| formula | space group | case | theory | result | experiment |
|---|---|---|---|---|---|
| silicon-III | - | Ga_Si, 1-in-32 replacement | r2SCAN meta-GGA | lattice constant a 6.645 Å; mean distance from the doped site to its 4 nearest neighbours 2.436 Å; change in volume per atom 0.084 % | - |
| sapphire (aluminum oxide) | - | N_O, 1-in-24 replacement | DFT (PBE) | lattice constant a 4.814 Å; lattice constant c 13.14 Å; mean distance from the doped site to its 4 nearest neighbours 1.968 Å; change in volume per atom 0.652 % | - |
| ordered Al0.25Ga0.75N | P3m1 | O_N (site 4 of 4), 1-in-16 replacement | r2SCAN meta-GGA | lattice constant a 3.174 Å; lattice constant c 10.34 Å; mean distance from the doped site to its 4 nearest neighbours 2.005 Å; change in volume per atom 1.232 % | - |
| Nb2CN | R-3m | - | DFT-LDA | lattice constant a 3.113 Å; lattice constant c 15.24 Å; density 8.249 g/cm³; mean distance to the nearest neighbour 2.177 Å; shortest distance between two atoms 2.153 Å | - |
| HInO2 | Pmn21 | P_O (4-fold site), 1-in-16 replacement | DFT (PBE) | lattice constant a 3.396 Å; lattice constant b 4.772 Å; lattice constant c 5.519 Å; change in volume per atom 7.255 % | - |
| In3GaTeSe3 | P3m1 | Si_In (next to 1 In and 3 Se), 8.33% Si doping | r2SCAN+D3(BJ) | lattice constant a 4.029 Å; lattice constant c 16.85 Å; mean distance from the doped site to its 4 nearest neighbours 2.421 Å; change in volume per atom -0.698 % | - |
| ordered Sc0.6In0.4N | C2/m | - | DFT (PBEsol) | lattice constant a 10.58 Å; lattice constant b 3.232 Å; lattice constant c 7.884 Å | - |
| In3Ga3PAs5 | R3 | Pb_In (site 3 of 3), 1-in-12 replacement | DFT (PBEsol) | lattice constant a 7.153 Å; lattice constant c 20.43 Å; mean distance from the doped site to its 4 nearest neighbours 2.701 Å; change in volume per atom 0.881 % | - |
| C49 zirconium disilicide | - | Ge_Si (next to 4 Si and 4 Zr), 5% Ge doping | r2SCAN meta-GGA | lattice constant a 3.694 Å; lattice constant b 14.89 Å; lattice constant c 3.671 Å; mean distance from the doped site to its 8 nearest neighbours 2.742 Å; change in volume per atom 0.458 % | - |
| beta-InSe | P63/mmc | - | PBE+D3(BJ) | lattice constant a 4.030 Å; lattice constant c 16.88 Å | a = 4, c = 16.62 Å (β, exfoliated flakes, X-ray diffraction) |
| NbW2CN2 | P-6m2 | - | DFT-LDA | lattice constant a 2.888 Å; lattice constant c 8.471 Å; density 13.59 g/cm³; mean distance to the nearest neighbour 2.176 Å; shortest distance between two atoms 2.168 Å | - |
| NbWAlC | P63mc | - | r2SCAN meta-GGA | lattice constant a 3.053 Å; lattice constant c 13.68 Å | - |